We ran DFT-LDA on CsCl-type YZn (at p = 1 GPa) and found that its mean density of states in a window of roughly ±0.2 eV centred on E_F is 1.182 states/eV per atom and its mean magnitude of the group velocity on the Fermi surface is 2.714 10⁵ m/s.
We ran DFT-LDA on Co4NbNi in #216 (constrained to the NbIrCo4 lattice) and found that its mean density of states in a window of roughly ±0.2 eV centred on E_F is 1.849 states/eV per atom, its spin polarisation of the electronic states near the Fermi level is -67.42 % and its largest on-site spin moment is 1.087 μB.
When GaSiTi in #63 ((001) plane strained biaxially by +2.4%) is calculated with HSE06 hybrid DFT, the mean density of states in a window of roughly ±0.2 eV centred on E_F is 0.374 states/eV per atom, the energy relative to the unstrained structure is 13.03 meV per atom and the avg. in-plane stress (+ = tension) is 5.610 GPa.
We ran r2SCAN meta-GGA on AlPd4ZnZr2 in #164 and found that its mean density of states in a window of roughly ±0.2 eV centred on E_F is 0.616 states/eV per atom.
We ran HSE06 hybrid DFT on CoNbTi4 in #123 and found that its mean density of states in a window of roughly ±0.2 eV centred on E_F is 0.755 states/eV per atom, its spin polarisation of the electronic states near the Fermi level is -10.05 %, its Hill-averaged shear modulus G_H is 57.54 GPa, its aggregate Young's modulus Y (VRH) is 151.2 GPa, its C11 is 243.0 GPa and its C12 is 60.17 GPa.
We ran HSE06 hybrid DFT on GaNb in #63 and found that its mean density of states in a window of roughly ±0.2 eV centred on E_F is 0.193 states/eV per atom, its mean magnitude of the group velocity on the Fermi surface is 4.915 10⁵ m/s, its Hill-averaged shear modulus G_H is 74.50 GPa, its aggregate Young's modulus Y (VRH) is 195.1 GPa, its polycrystalline Poisson's ratio ν (Hill average) is 0.309 and its polycrystalline P-wave velocity is 5.722 km/s.
When AgCo2Ta in #123 is calculated with DFT (PBEsol) (remark: doubtful: the average over energy may be far from the value at the Fermi level itself, and can even change the other way), the mean density of states in a window of roughly ±0.2 eV centred on E_F is 0.472 states/eV per atom.
We ran r2SCAN meta-GGA on InMn in #191 ([11-20] axis strained by +2%, remaining dimensions unchanged) and found that its mean density of states in a window of roughly ±0.2 eV centred on E_F is 0.481 states/eV per atom, its spin polarisation of the electronic states near the Fermi level is -37.78 %, its largest on-site spin moment is 3.943 μB, its energy relative to the unstrained structure is 3.339 meV per atom and its longitudinal stress in uniaxial tension (+) or compression (−) is 2.434 GPa.
When B2 AuZn in Pm-3m is calculated with r2SCAN+rVV10, the mean density of states in a window of roughly ±0.2 eV centred on E_F is 0.222 states/eV per atom and the mean magnitude of the group velocity on the Fermi surface is 15.87 10⁵ m/s.
When AgGa3Sc2 in #25 (at p = 8 GPa) is calculated with DFT (PBEsol), the mean density of states in a window of roughly ±0.2 eV centred on E_F is 0.546 states/eV per atom.
When CuMnPd2 in #225 is calculated with HSE06 hybrid DFT, the mean density of states in a window of roughly ±0.2 eV centred on E_F is 0.149 states/eV per atom, the spin polarisation of the electronic states near the Fermi level is -5.16 % and the largest on-site spin moment is 4.468 μB.
We ran MS1 on Ge2Sc in #63 (+3.6% [001] uniaxial strain) and found that its mean density of states in a window of roughly ±0.2 eV centred on E_F is 0.370 states/eV per atom.
When NiSbTe in #156 is calculated with r2SCAN+rVV10, the mean density of states in a window of roughly ±0.2 eV centred on E_F is 0.363 states/eV per atom and the mean magnitude of the group velocity on the Fermi surface is 8.207 10⁵ m/s.
When CuIn3Ni2 in #164 is calculated with HSE06 hybrid DFT, the mean density of states in a window of roughly ±0.2 eV centred on E_F is 0.228 states/eV per atom, the Hill-averaged shear modulus G_H is 42.62 GPa, the aggregate Young's modulus Y (VRH) is 114.1 GPa, the C11 is 184.7 GPa, the C12 is 89.44 GPa and the C13 is 79.97 GPa.
We ran r2SCAN meta-GGA on LuSbS in I4/mmm (on the lattice of LuSbSe) and found that its mean density of states in a window of roughly ±0.2 eV centred on E_F is 0.054 states/eV per atom.
We ran DFT-LDA on MgHfPtZn in F-43m (+1.5% biaxial strain in the (001) plane) and found that its mean density of states in a window of roughly ±0.2 eV centred on E_F is 0.429 states/eV per atom, its mean magnitude of the group velocity on the Fermi surface is 4.174 10⁵ m/s, its energy relative to the unstrained structure is 3.475 meV per atom and its avg. in-plane stress (+ = tension) is 2.284 GPa.
When LaMo2B2N in I4/mmm is calculated with DFT-LDA, the mean density of states in a window of roughly ±0.2 eV centred on E_F is 0.350 states/eV per atom.
We ran MGGAC on AsNb2Sb3Ta2 in #25 and found that its mean density of states in a window of roughly ±0.2 eV centred on E_F is 0.207 states/eV per atom.
When breithauptite (NiSb) in P63/mmc is calculated with optB88-vdW, the mean density of states in a window of roughly ±0.2 eV centred on E_F is 0.569 states/eV per atom and the mean magnitude of the group velocity on the Fermi surface is 6.281 10⁵ m/s.
When purple plague (AuAl2) in Fm-3m (+1.2% biaxial strain in the (001) plane) is calculated with DFT (PBEsol), the mean density of states in a window of roughly ±0.2 eV centred on E_F is 0.306 states/eV per atom, the mean magnitude of the group velocity on the Fermi surface is 10.75 10⁵ m/s, the energy relative to the unstrained structure is 1.911 meV per atom and the avg. in-plane stress (+ = tension) is 1.475 GPa.
We ran r2SCAN+SOC on BiMg4 in #164 (remark: doubtful) and found that its mean density of states in a window of roughly ±0.2 eV centred on E_F is 0.431 states/eV per atom.
We ran rev-vdW-DF2 on AgMg2Y in #216 and found that its mean density of states in a window of roughly ±0.2 eV centred on E_F is 0.601 states/eV per atom and its mean magnitude of the group velocity on the Fermi surface is 4.652 10⁵ m/s.
When AgBaCa2 in #123 is calculated with HISS+SOC, the mean density of states in a window of roughly ±0.2 eV centred on E_F is 0.867 states/eV per atom and the mean magnitude of the group velocity on the Fermi surface is 3.449 10⁵ m/s.
When F6Tl2V in #225 (+0.8% [111] uniaxial strain) is calculated with PBEsol+SOC (remark: doubtful: the average over energy may be far from the value at the Fermi level itself, and can even change the other way), the mean density of states in a window of roughly ±0.2 eV centred on E_F is 0.866 states/eV per atom.